Computed values

compound & theory & Hirshfeld charge on Cu in the product [e] & Hirshfeld charge on Si in the product [e] \\
\hline
vapor-phase SiHCl insertion into a bond of CuCl producing Cu(SiHCl2) & ωB97X-D3(BJ) & 0.28 & 0.10 \\